Simulation summary

According to r²SCAN, ReRh<sub>2</sub> (Immm) has an EPC constant λ of 0.543 and an average distance an electron travels between collisions at 300 K of 6.639 nm.